Computed values

With r²SCAN-D4//ωB97X-D3(BJ), we obtain for the gas-phase dissociative electron attachment e⁻ + Te(SiMe3) → Te + SiMe3⁻ (remark: not checked against measurements) a 0 K thermochemical limit for the reaction of 2.16 eV. Calculations on the gas-phase dissociative ionization e⁻ + Si(nBu)F2 → SiF2 + nBu⁺ (rearranged) + 2 e⁻ with B2GP-PLYP-D3(BJ)//ωB97X-D3(BJ) (remark: not checked against measurements) yield a 0 K thermochemical limit for the reaction of 8.71 eV. Calculations on the gas-phase dissociative electron attachment e⁻ + ZnEt2(AsH3) → ZnEt(AsH3)⁻ (as loosely held pieces) + C2H5 with B2GP-PLYP-D3(BJ)//ωB97X-D3(BJ) (remark: not checked against measurements) yield a 0 K thermochemical limit for the reaction of 1.98 eV. With CCSD(T)//ωB97X-D3(BJ), we obtain for the gas-phase dissociative electron attachment e⁻ + Sn(NH2) → Sn + NH2⁻ (remark: not checked against measurements; an atom's spin-orbit lowering may be too small) a 0 K thermochemical limit for the reaction of 2.29 eV. With r²SCAN-D4//ωB97X-D3(BJ), we obtain for the gas-phase ion-pair formation e⁻ + RuH2Cl → RuHCl⁺ + H⁻ + e⁻ (remark: not checked against measurements; a species has a lower, rearranged form) a 0 K thermochemical limit for the reaction of 10.26 eV. Calculations on the gas-phase dissociative ionization e⁻ + InH(NMe2)2 → In(NMe2)2 + H⁺ + 2 e⁻ with B2GP-PLYP-D3(BJ)//ωB97X-D3(BJ) (remark: not checked against measurements) yield a 0 K thermochemical limit for the reaction of 16.43 eV. With PBE0-D3(BJ)//ωB97X-D3(BJ), we obtain for the gas-phase dissociative ionization e⁻ + MoCl4(OiPr) → MoCl4 + OiPr⁺ (rearranged) + 2 e⁻ (remark: not checked against measurements) a 0 K thermochemical limit for the reaction of 7.98 eV. With PBE0-D3(BJ)//ωB97X-D3(BJ), we obtain for the gas-phase dissociative ionization e⁻ + ZrCp2Cl2 → ZrCp2Cl + Cl⁺ + 2 e⁻ (remark: not checked against measurements) a 0 K thermochemical limit for the reaction of 17.29 eV. Calculations on the electron-induced loss of a singly charged oxygen cation from gas-phase MoO$_2$ClI leaving neutral MoOClI and 2 free electrons with B2GP-PLYP-D3(BJ)//ωB97X-D3(BJ) (remark: not checked against measurements) yield a 0 K thermochemical limit for the reaction of 20.06 eV. With B2GP-PLYP-D3(BJ)//ωB97X-D3(BJ), we obtain for the gas-phase dissociative electron attachment e⁻ + Ru(allyl)I(CO)3 → RuI(CO)3 + allyl⁻ (remark: not checked against measurements) a 0 K thermochemical limit for the reaction of 2.41 eV. With PBE0-D3(BJ)//ωB97X-D3(BJ), we obtain for the gas-phase dissociative ionization e⁻ + TiF4(NHMe2) → TiF4⁺ + HNMe2 + 2 e⁻ (remark: not checked against measurements) a 0 K thermochemical limit for the reaction of 15.22 eV. With r²SCAN-D4//ωB97X-D3(BJ), we obtain for the gas-phase dissociative ionization e⁻ + Nb(OEt)5 → Nb(OEt)4 + OEt⁺ (rearranged) + 2 e⁻ (remark: not checked against measurements) a 0 K thermochemical limit for the reaction of 10.28 eV. Calculations on the electron-impact fragmentation of InHBr gas into the cation InBr⁺ and the atomic anion H⁻ with PBE0-D3(BJ)//ωB97X-D3(BJ) (remark: not checked against measurements) yield a 0 K thermochemical limit for the reaction of 9.37 eV. With B2GP-PLYP-D3(BJ)//ωB97X-D3(BJ), we obtain for dissociative electron attachment to gas-phase C$_2$HCl$_3$ giving CCl$_2$CH⁻ (a weakly bound complex of fragments) + Cl (parent molecule: trichloroethylene) (remark: not checked against measurements) a 0 K thermochemical limit for the reaction of 0.92 eV. With CCSD(T)//ωB97X-D3(BJ), we obtain for dissociative electron attachment to gas-phase CF$_3$CO yielding O⁻ and CF$_3$C (parent molecule: trifluoroacetyl radical) (remark: not checked against measurements) a 0 K thermochemical limit for the reaction of 6.57 eV. With CCSD(T)//ωB97X-D3(BJ), we obtain for the gas-phase dissociative electron attachment e⁻ + Et2S2 → CH3CH2SSCH2⁻ + CH3 (parent molecule: diethyl disulfide) (remark: not checked against measurements) a 0 K thermochemical limit for the reaction of 1.91 eV.